Calculated properties

K₃VSe₄ [Pnma, no. 62]
functional: r²SCAN+rVV10
energy to give off solid Se: 1.22 eV per Se atom
mass that the first step gives off as Se: 12.2 %

NaNbSe₂ [P6₃/mmc, no. 194]
functional: DFT (r2SCAN)
remark: the crystal is unstable
energy to give off solid Se: 1.89 eV per Se atom

BiCuP2Se6 [P-31c]
functional: r²SCAN+rVV10
remark: the crystal is unstable
energy to give off solid Se: -0.25 eV per Se atom

CsCuHfSe₃ [Cmcm, no. 63]
functional: DFT (r2SCAN)
energy to give off solid Se: 1.16 eV per Se atom
mass that the first step gives off as Se: 3.9 %